Task: estimate the r²SCAN molecular dynamics result for the recoil ejection of O from the surface of fluorinated bixbyite In2O3(111), with 10.1 F per nm² (PKA: O with 4 O–In bonds to the surface, depth from topmost atom: 2.36 Å, direction: outward normal, cell: 1.78 nm², temperature: 0 K) (remark: not checked against measurements).
Answer: threshold recoil energy 8.30 eV and threshold recoil energy as a multiple of the removal energy without relaxation 1.21

Task: estimate the GGA-PBEsol result for the band of the bend of OH bonded to two Hf (the highest in wavenumber of 3 such; one mode per cell) at the reacting site before the step O-H* + O-HfCl3* → (O)2HfCl2* + HCl (earlier: HfCl4 binds at O-H and loses Cl as HCl; one surface proton had also moved) on hydroxylated monoclinic HfO2(001), with 7.6 bridging OH per nm² (1.1 nm² cell) (remark: such values missed their lab check in r2SCAN+rVV10).
Answer: harmonic frequency ω 1158 1/cm

Q: What does ωB97M-V//r²SCAN+rVV10 give for the reaction GaCl(g) → GaCl* (adsorption of a growth species) on clean InAs (110) facet (1.57 nm² supercell) (remark: not checked against measurements)?
A: The adsorption energy E_ads (negative if bound) is -1.15 eV.

Task: estimate the r²SCAN result for a defect pair of a F-for-O substitution and a S-for-O substitution (F_O–S_O) in α-quartz SiO2 (spin state with total moment 1 μB for defect charge 0 and 0 μB for defect charge -1, metastable form of the defect at charge 0) (remark: it has rearranged away from the named sites; one charge is never the lowest (negative U); other motions may carry the capture; the carrier moves to other atoms on the way, and a lower barrier may exist; one vibration describes it poorly; such barriers missed their lab check, and real ones can be far lower).
Answer: nonradiative hole capture barrier in the Marcus approximation, charge state -1 before capture 0.11 eV

Q: What does PBEsol on HSE06 geometries give for a defect pair of a Ga-for-Si substitution and the O interstitial (Ga_Si–O_i) in 4H-SiC in No. 186 (4H polytype, charge 0, spin 1/2, on the quasi-cubic site of Si, about Cs symmetry, nucleus: Si with 4 C at 1.86 to 1.89 Å, 4.46 Å from the atom with the most spin, mean of 2 alike)?
A: The atomic spin population (Voronoi partitioning) is 0.009 electrons.

Task: estimate the rev-vdW-DF2 result for SiHCl3* → SiCl3* + H* on Si-terminated PtSi(011) (b < a < c) with 17.7 Pt nm⁻² preadsorbed (supercell area of 1.58 nm²) (remark: this method missed its lab check on clean surfaces' barriers; the clean surface was searched harder than the layer; the saddle is mainly another motion than the bond's breaking; it binds differently on the clean surface).
Answer: transition-state energy relative to that on the clean surface, both referenced to the gas phase -0.56 eV

Task: estimate the optB88-vdW//rev-vdW-DF2 result for the reaction HCHO* → CH2* + O* on Mo(110) precovered with 8.9 Cl per nm² (1.12 nm² cell) (remark: the same calculation in rev-vdW-DF2 missed its lab check on clean surfaces' barriers; the layer rearranges into a higher form than its reference, and a lower one may exist).
Answer: activation energy from the adsorbed reactant 0.53 eV, reverse activation barrier from the separately adsorbed products 1.79 eV and transition-state energy relative to that on the clean surface, both referenced to the gas phase 1.84 eV

Q: What does HSE give for a V_Si defect near SiO2-covered Si(001) (model 3) (4.9 Å into Si from interface 1, 4-fold Si-coordinated site) (remark: one site in one model; this method missed its lab check)?
A: The isotropic hyperfine coupling constant A_iso of the 29Si nucleus with the most spin density, charge state +1 is -264.9 MHz.